With r2SCAN+rVV10, we obtain for the (20-1) surface of monoclinic NbTe2 (space group C2/m) (ending in Te over Te and Te) an outer atoms move out from slab middle (Te) of 0.00 Å.
Calculations on a (111)-oriented cubic V3Co20B6 surface (space group #225) (top layer 3 Co, then 3 Co and 3 B) with DFT (r2SCAN) yield an outer atoms move out from slab middle (Co) of -0.07 Å.
Calculations on a (001)-oriented monoclinic SrCuSbOSe2 surface (space group #11) (top layer Cu, then Se) with DFT (r2SCAN) yield an outer atoms move out from slab middle (Cu) of -0.89 Å.
Calculations on a (010)-oriented monoclinic Y5HfN6 surface (space group #12) (top layer Y2N2, then YHfN2) with DFT (r2SCAN) yield an outer atoms move out from slab middle (N) of -0.21 Å and an outer atoms move out from slab middle (Y) of -0.05 Å.
With DFT (r2SCAN), we obtain for a (311)-oriented cubic Sr2AlSbO6 surface (space group #225) (top layer half a plane of Sb, then SrO3) an outer atoms move out from slab middle (Sb) of 0.27 Å.
With DFT (r2SCAN), we obtain for a (100)-oriented B2 HoRh surface (top layer half a plane of Ho, then Rh) an outer atoms move out from slab middle (Ho) of -0.25 Å.
With DFT (r2SCAN), we obtain for a (210)-oriented orthorhombic Ag2CdGeS4 surface (space group #33) (top layer Ag, then AgS) an outer atoms move out from slab middle (Ag) of -0.61 Å.
With r2SCAN+rVV10, we obtain for the (100) surface of tetragonal TlS (space group I4/mcm) (ending in S over 2 Tl) an outer atoms move out from slab middle (S) of -0.05 Å.
Calculations on the (001) surface of LaCuZr2N4 (space group Cmcm) (ending in half a plane of LaCuN over N) with DFT (r2SCAN) yield an outer atoms move out from slab middle (Cu) of 0.01 Å, an outer atoms move out from slab middle (N) of -0.03 Å and an outer atoms move out from slab middle (La) of -0.31 Å.
Calculations on the (001) surface of InAlP2 (space group P-4m2) (ending in half a plane of In over P) with DFT (r2SCAN) yield an outer atoms move out from slab middle (In) of -1.10 Å.
Calculations on a (111)-oriented γ-Ge3N4 surface (space group #227) (top layer half a plane of Ge, then Ge and 4 N) with DFT (r2SCAN) yield an outer atoms move out from slab middle (Ge) of 0.17 Å.
Calculations on the (10-11) surface of KCrO2 (space group R-3m) (ending in half a plane of K over O) with r2SCAN+U (remark: The ionisation energy lies outside the usual range, so it may be wrong) yield an outer atoms move out from slab middle (K) of 0.79 Å.
With DFT (r2SCAN), we obtain for a (001)-oriented monoclinic K2MoO3S surface (space group #12) (top layer S, then O) an outer atoms move out from slab middle (S) of 0.03 Å.
Calculations on the (1110) surface of Hg2Cd2ZnSe5 (space group I-4m2) (ending in Hg2Cd2ZnSe5 over Hg2Cd2ZnSe5) with r2SCAN+rVV10 yield an outer atoms move out from slab middle (Cd) of -0.53 Å, an outer atoms move out from slab middle (Hg) of -0.51 Å and an outer atoms move out from slab middle (Zn) of -0.62 Å.
With DFT (r2SCAN), we obtain for a (001)-oriented monoclinic La3Ni2Ge4 surface (space group #12) (top layer Ge, then La) an outer atoms move out from slab middle (Ge) of -0.13 Å.
With DFT (r2SCAN), we obtain for the (001) surface of ScPt2Si (space group Cmcm) (ending in half a plane of ScSi over Pt) an outer atoms move out from slab middle (Sc) of -0.46 Å and an outer atoms move out from slab middle (Si) of -0.47 Å.
With DFT (r2SCAN), we obtain for a (10-11)-oriented μ-Mo6Co7 surface (top layer Mo, then Co) an outer atoms move out from slab middle (Mo) of -0.34 Å.
Calculations on a (110)-oriented cubic Ba3BiO surface (space group #221) (top layer half a plane of Ba, then BaBiO) with r2SCAN+rVV10 yield an outer atoms move out from slab middle (Ba) of -0.15 Å.
Calculations on a (110)-oriented monoclinic AgCuCrF6 surface (space group #15) (top layer Cu (out of CuCrF), then 2 F (out of 3 F), F (out of 3 F), CrF (out of CuCrF) and F) with r2SCAN+U yield an outer atoms move out from slab middle (Cu) of -0.37 Å.
Calculations on the (100) surface of BaSrSn (space group Pnma) (ending in Ba over Sr) with DFT (r2SCAN) yield an outer atoms move out from slab middle (Ba) of -0.32 Å.
Calculations on the (011) surface of Y3TaO7 (space group Cmcm) (ending in O over 2 O) with DFT (r2SCAN) yield an outer atoms move out from slab middle (O) of 0.01 Å.
Calculations on a (110)-oriented tetragonal Ag2CuGeS4 surface (space group #82) (top layer half a plane of AgCu, then S) with DFT (r2SCAN) yield an outer atoms move out from slab middle (Ag) of -0.67 Å and an outer atoms move out from slab middle (Cu) of -0.94 Å.
With DFT (r2SCAN), we obtain for a (0001)-oriented rhombohedral PuS surface (space group #166) (top layer half a plane of Pu, then S) an outer atoms move out from slab middle (Pu) of -0.16 Å.
Calculations on a (0001)-oriented rhombohedral SrGa2Sb2O7 surface (space group #155) (top layer half a plane of O, then Sb) with DFT (r2SCAN) yield an outer atoms move out from slab middle (O) of -0.53 Å.